First-principles data

P at the Σ3 (111)[1-10] symmetric tilt grain boundary in fcc Ir (one solute atom per 0.77 nm²) was studied in RPBE (remark: only its sign in r2SCAN was checked against measurements), where its Rice-Wang change in the work of separation per solute atom (negative if embrittling) (solute left where the cleavage finds it) equals -1.51 eV.
interstitial carbon at the coincidence boundary between the (110) face of tetragonal WSi2 and the N-terminated TiN(111) surface (area per solute 0.71 nm², supercell with 4:9 surface cells, rotation angle 0.2°, in-plane strains in TiN of 1.2% and 0.4%) was studied in RPBE (remark: the same calculation in r2SCAN missed its lab check; an idealized interface, with no sites tried inside the TiN), where its Rice-Wang change in the work of separation per solute atom (negative if embrittling) (solute on the WSi2 fracture surface) equals -0.51 eV.
fcc Cu symmetric tilt Σ5 (310)/[001] GB with Pd solute (0.81 nm² per solute atom) was studied in RPBE (remark: only its sign in r2SCAN was checked against measurements), where its Rice-Wang change in the work of separation per solute atom (negative if embrittling) (solute left where the cleavage finds it) equals 0.32 eV.
Cl in the Σ5 (001) twist grain boundary of BCC Mo (0.99 nm² per solute atom) was studied in r2SCAN (remark: only its sign was checked against measurements), where its Rice-Wang change in the work of separation per solute atom (negative if embrittling) (solute at its most stable site on either fracture surface) equals -4.38 eV and its change in the work of separation per area (solute at its most stable site on either fracture surface) equals -0.71 J/m².
Within RPBE, Cl substituting for Al at the (211) twin boundary in θ-CuAl2 (one solute atom per 0.74 nm²) (remark: not checked against measurements) is found to have a Rice-Wang change in the work of separation per solute atom (negative if embrittling) (solute at its most stable site on either fracture surface) of -2.42 eV.
hcp Ru (11-22)[1-100] symmetric tilt grain boundary containing Ti (0.95 nm² per solute atom) was studied in RPBE (remark: only its sign in r2SCAN was checked against measurements), where its Rice-Wang change in the work of separation per solute atom (negative if embrittling) (solute at its most stable site on either fracture surface) equals -0.17 eV.
interstitial H at the coincidence interface of C54 TiSi2(001) with Ru(0001) (one solute per 0.79 nm² of interface, 1:3 commensurate surface cells, twist angle 29.9°, in-plane strains of 2% and 1.4% in Ru, axes chosen so that a < b < c) was studied in PBEsol (remark: the same calculation in r2SCAN missed its lab check; an idealized interface, with no sites tried inside the Ru; the conductor would break within itself first), where its Rice-Wang change in the work of separation per solute atom (negative if embrittling) (solute on the Ru fracture surface) equals -1.04 eV.
Within r2SCAN, nickel at the coincidence-lattice interface of molybdenum (110) with the titanium-terminated (111) face of TiN (area per solute 0.98 nm², supercell with 14:13 surface cells, rotation angle 0.8°, in-plane strains in TiN of 0.2% and -2.7%) (remark: this method missed its lab check; an idealized interface, with no sites tried inside the TiN) is found to have a Rice-Wang change in the work of separation per solute atom (negative if embrittling) (solute on the Mo fracture surface) of -0.42 eV and a change in the work of separation per area (solute on the Mo fracture surface) of -0.07 J/m².
S on the Ti site at the (131) twin boundary in C54 TiSi2 (boundary solute density of one atom per 0.73 nm², a, b and c assigned from shortest to longest axis) was studied in RPBE (remark: not checked against measurements), where its Rice-Wang change in the work of separation per solute atom (negative if embrittling) (solute left where the cleavage finds it) equals -2.79 eV.
Within PBEsol, interstitial C at the coincidence interface of IrAl(110) with Ta-terminated WC-type TaN(0001) (area per solute 1.14 nm², supercell with 9:16 surface cells, rotation angle 5.9°, in-plane strains in TaN of -0.4% and -4.2%) (remark: the same calculation in r2SCAN missed its lab check; an idealized interface, with no sites tried inside the TaN; the conductor would break within itself first) is found to have a Rice-Wang change in the work of separation per solute atom (negative if embrittling) (solute on the TaN fracture surface) of -0.61 eV.
Within PBEsol, P substituting for Al at the Σ5 (310)[001] symmetric tilt grain boundary in CsCl-type IrAl (one solute atom per 0.85 nm²) (remark: not checked against measurements) is found to have a Rice-Wang change in the work of separation per solute atom (negative if embrittling) (solute at its most stable site on either fracture surface) of -1.30 eV.
Within r2SCAN, substitutional B on the Si sublattice at the Σ5 (310)/[001] STGB in fluorite NiSi2 (0.92 nm² per solute atom) (remark: not checked against measurements; the fracture surfaces are metastable; the cut leaves faces that lie above the crystal's plain ones) is found to have a Rice-Wang change in the work of separation per solute atom (negative if embrittling) (solute left where the cleavage finds it) of 0.41 eV, a change in the work of separation per area (solute left where the cleavage finds it) of 0.07 J/m² and a free-surface segregation energy from a substitutional site in bulk NiSi2 (negative if bound) (solute left where the cleavage finds it) of -0.57 eV.
Within r2SCAN, N at the Σ5 (210)[001] symmetric tilt grain boundary in fcc Rh (one solute atom per 0.81 nm²) (remark: only its sign was checked against measurements; the host has moments that may be an artifact) is found to have a Rice-Wang change in the work of separation per solute atom (negative if embrittling) (solute at its most stable site on either fracture surface) of -1.18 eV and a change in the work of separation per area (solute at its most stable site on either fracture surface) of -0.23 J/m².
Ti at the Cu/TaN coincidence phase boundary, (111) plane of Cu against the Ta-terminated (0001) plane of WC-type TaN (area per solute 0.66 nm², supercell with 4:3 surface cells, rotation angle 30°, in-plane strains in TaN of -0.6% and -0.6%) was studied in r2SCAN (remark: this method missed its lab check; an idealized interface, with no sites tried inside the TaN; the host has moments that may be an artifact; the conductor would break within itself first), where its Rice-Wang change in the work of separation per solute atom (negative if embrittling) (solute on the Cu fracture surface) equals 0.30 eV and its change in the work of separation per area (solute on the Cu fracture surface) equals 0.07 J/m².
the W_Si substitutional defect at the coincidence-site-lattice interface of Si-terminated CoSi2(111) with β-phase Si3N4(0001) (area per solute 0.49 nm², supercell with 4:1 surface cells, rotation angle 0°, in-plane strains in Si3N4 of -1.2% and -1.2%) was studied in RPBE (remark: the same calculation in r2SCAN missed its lab check; an idealized interface, with no sites tried inside the Si3N4; the fracture surfaces are metastable), where its Rice-Wang change in the work of separation per solute atom (negative if embrittling) (solute on the CoSi2 fracture surface) equals -0.28 eV.
C interstitial at the Σ5 (310)[001] symmetric tilt grain boundary in CsCl-type RuAl (0.84 nm² per solute atom) was studied in RPBE (remark: not checked against measurements), where its Rice-Wang change in the work of separation per solute atom (negative if embrittling) (solute at its most stable site on either fracture surface) equals -0.76 eV.
Within PBEsol, interstitial C at the Si-terminated NiSi2(111)/Si-terminated 3C-SiC(111) coincidence interface (area per solute 1.13 nm², supercell with 9:13 surface cells, rotation angle 13.9°, in-plane strains in SiC of 2.9% and 2.9%) (remark: the same calculation in r2SCAN missed its lab check; an idealized interface, with no sites tried inside the SiC; the conductor would break within itself first) is found to have a Rice-Wang change in the work of separation per solute atom (negative if embrittling) (solute on the NiSi2 fracture surface) of 0.24 eV.
Sc segregant at the Ti-terminated Al(111)/TiN(111) coincidence interface (area per solute 0.90 nm², supercell with 13:12 surface cells, rotation angle 16.1°, in-plane strains in TiN of -1.7% and -1.7%) was studied in r2SCAN (remark: this method missed its lab check; an idealized interface, with no sites tried inside the TiN; the fracture surfaces are metastable; the conductor would break within itself first), where its Rice-Wang change in the work of separation per solute atom (negative if embrittling) (solute on the TiN fracture surface) equals 1.29 eV and its change in the work of separation per area (solute on the TiN fracture surface) equals 0.23 J/m².